Simulation summary

* La6ZnGeC2 in P4/mmm: revPBE DOS within ~0.2 eV of E_F 0.936 states/eV per atom
* LiFePO4 in #148: PET-OMat-S (machine-learned potential) (remark: not the ground state) C44 9.04 GPa, ν_VRH 0.369, polycrystalline longitudinal sound velocity 5.809 km s⁻¹, transverse elastic wave velocity in the polycrystal 2.648 km s⁻¹, Debye temperature from elastic constants 389.1 K
* intermetallic CoPt3Ni2 in #12: PBEsol magnetization M 0.69 μ_B/atom
* CoNiGe2 (cobalt nickel germanide) in #26, (100) in-plane biaxial strain of +2%, no out-of-plane cell relaxation: PBE mean nearest-neighbour (NN) spacing 2.368 angstrom, minimum first-shell distance around Ni 2.375 angstrom, largest Ni–ligand distance in the first coordination shell 2.945 angstrom
* ErCoAgB2 in I-4m2: PBEsol magnetization M 0.53 μ_B/atom
* Sc2AgAl in F-43m: PET-MAD-S 1.6 (machine-learned potential) formation energy per atom -0.09 eV atom⁻¹
* NaFeAs (sodium iron arsenide) in #129, ε_biax = +2.4% in the (001) plane: PBEsol relative change in the (001) interplanar spacing -2.500 %
* intermetallic TiIn in #187: MACE-MPA-0 (machine-learned potential) energy relative to the CuPt-type phase -19.36 meV per atom